First-principles data

Task: estimate the DFT (r2SCAN) result for Zn occupying Si sites at the (011) twin plane in C54 TiSi₂ (3.53 solute atoms per nm², axes named a < b < c).
Answer: shortest Zn-Si distance 2.35 Å, shortest Zn-Ti distance 2.55 Å, Bader charge of the Zn solute -0.25 e and expansion normal to the boundary, relative to the clean one 0.07 Å

Task: estimate the ωB97M-V//ωB97X-D3(BJ) result for the gas-phase dissociation SbMe2(NCO)⁻ → SbMe2 + NCO⁻ (remark: not checked against measurements).
Answer: dissociation energy at 0 K 0.55 eV

Q: What does DFT (r2SCAN) give for Mo/Si-terminated A15 Mo3Si(100) with one adsorbed O atom per cell (95 Å² surface cell) (remark: not checked against measurements)?
A: The fraction of reflected electrons that keep their in-plane wavevector is 0.80 and the fraction of electrons reflected into another band is 0.41.

Q: What does ωB97M-V/SMD//B3LYP-D4 give for HF-induced Ge-Ge bond breaking in Ge(GeH₃)₂F-GeH₃ (a germanium cluster model) in water (microsolvated by 3 additional H2O, c(etchant) = 1 mol/L, direct path without an adduct) (remark: this method missed its lab check; ωB97M-V's barriers for Ge and SiGe are far above those from measured etch rates)?
A: The gas-phase electronic part of the Gibbs energy barrier at 25 °C is 149.4 kJ/mol, the continuum solvation part of the Gibbs energy barrier at 25 °C is -50.0 kJ/mol, the zero-point part of the Gibbs energy barrier at 25 °C is -5.2 kJ/mol, the thermal enthalpy part of the Gibbs energy barrier at 25 °C is 1.4 kJ/mol and the entropic (-TΔS) part of the Gibbs energy barrier at 25 °C is 50.2 kJ/mol.

Task: estimate the r²SCAN with semicore states result for an O atom (bonded to 3 In and 1 Zn at 2.01 to 2.33 Å) in amorphous indium gallium zinc oxide with an atomic ratio of In:Ga:Zn = 3:1:2 (melt-quench model no. 1, without defects) (remark: such values missed their lab check; a learned potential made the glass).
Answer: quadrupole coupling C_Q of ¹⁷O 3.88 MHz

Task: estimate the r²SCAN+rVV10//rev-vdW-DF2 result for SiF₂I* ⟶ SiF₂* + I* at the Si-terminated (011) facet of RhSi (MnP structure type, lattice constants b < a < c) (remark: the same calculation in rev-vdW-DF2 missed its lab check; the saddle has no imaginary mode on a rigid slab).
Answer: activation barrier from the adsorbed reactant 0.01 eV

Task: estimate the LAK on r²SCAN geometries result for an O atom (bonded to 3 Ga; 2.43 Å from the defect) at an O vacancy holding two H (charge 0; as two H on metals; the missing O was bonded to 4 Ga; nearest metals Ga at 1.8 Å, Ga at 2.1 Å, Ga at 2.2 Å, Ga at 2.3 Å and Ga at 3.2 Å) in amorphous Ga2O3 (remark: such values missed their lab check; a learned potential made the glass).
Answer: quadrupole coupling C_Q of ¹⁷O 7.13 MHz

Task: estimate the B2GP-PLYP-D3(BJ)//ωB97X-D3(BJ) result for the gas-phase dissociative ionization e⁻ + TiMeCl2 → TiMeCl + Cl⁺ + 2 e⁻ (remark: not checked against measurements).
Answer: thermochemical threshold energy at 0 K 17.70 eV